First-principles data

| Crystal | Symmetry | System | Functional | Remark | Substitutional energy [eV] |
|---|---|---|---|---|---|
| gamma-GaSe | R3m | substitutional Mo on the Se site (site 2 of 2), 1/14 substitution | rVV10 | - | 4.63 |
| ZrCuGa | P6̄m2 | substitutional Hf on the Zr site (site 1 of 2), 1/12 substitution | PET-OMat-S (machine-learned potential) | - | 0.15 |
| La₃CoBi | I4/mcm | substitutional As on the Bi site, 1/6 substitution | PET-OMat-S (machine-learned potential) | doubtful | 0.10 |
| NbMoS3Se | P1 | Cl substituting for Se, 1 in 6 | r2SCAN | doubtful: it includes the strain energy of another functional's geometry | -1.13 |